[hybrid DFT (HSE06)] h-BN, Si atom occupying a B lattice site next to an O atom occupying a N lattice site, at the measured lattice, charge -1, spin 1/2, about C1 symmetry (remark: this charge is never the stable one): total boron spin population = 0.30 electrons, total nitrogen spin population = 0.14 electrons, total oxygen spin population = 0.08 electrons, total silicon spin population = 0.49 electrons